DFT results

Calculations on the reaction HCOOH* → CHOH* + O* on Mo(321) precovered with 10.8 F per nm² (1.11 nm² cell) with r2SCAN+rVV10//rev-vdW-DF2 (remark: not checked against measurements) yield a reaction energy at infinite separation of the adsorbed species of -0.64 eV.

Calculations on the reaction C2H2* → 2 CH* on Al/Co-terminated CoAl(110) precovered with 7.7 Al(CH3) per nm² (0.91 nm² cell) with rev-vdW-DF2 (remark: not checked against measurements) yield a reaction energy at infinite separation of the adsorbed species of 0.46 eV.

Calculations on the reaction Al(C2H5)3Cl* → Al(C2H5)3* + Cl* on Al/Cu-terminated η2-CuAl(001) (axes b < c < a) with optB88-vdW//rev-vdW-DF2 (remark: this method puts whole depositions too far uphill) yield a reaction energy at infinite separation of the adsorbed species of -0.12 eV.

With rev-vdW-DF2//r2SCAN+rVV10, we obtain for the reaction N-H* + N-Ta(NH2)4* → (N)2Ta(NH2)3* + NH3 (condensation; following N-H* + TaCl5 → N-TaCl4* + HCl and then N-TaCl4* + NH3 → N-TaCl3(NH2)* + HCl and then N-TaCl3(NH2)* + NH3 → N-TaCl2(NH2)2* + HCl and then N-TaCl2(NH2)2* + NH3 → N-TaCl(NH2)3* + HCl and then N-TaCl(NH2)3* + NH3 → N-Ta(NH2)4* + HCl; the grafted Ta is bonded to one N of the surface) on AlN(10-10), outermost Al atoms each bonded to one NH2, outermost N atoms each bonded to one H (0.93 nm² cell) (remark: not checked against measurements; a surface group had already gained or lost an atom, unlike in the equation; the initial surface has a lower form; the starting fragment isn't quite the equation's) a reaction energy ΔEr to the isolated products of 0.90 eV, a reaction energy to separated products at the most favourable site found of 0.06 eV and an energy change of reaction up to the adsorbed products of 0.00 eV.